First-principles data

LiMgZr2 in R-3 by r2SCAN+rVV10 → magnetic moment 0.00 Bohr magnetons per atom